crystal; symmetry; functional; remark; result; observed
Os4Si3Ge; R3; SCAN; doubtful: it includes the strain energy of another functional's geometry; energy of formation -0.24 eV/atom; -
magnesium oxide; #160; r²SCAN; -; "density 2.824 g/cm³; mean distance to the nearest neighbour 1.973 Å; lattice constant a 3.256 Å; lattice constant c 23.23 Å; mean distance from the Mg site to its 4 nearest neighbours 1.975 Å"; MgO (periclase, Fm-3m): density 3.58 g/cm³ (298 K)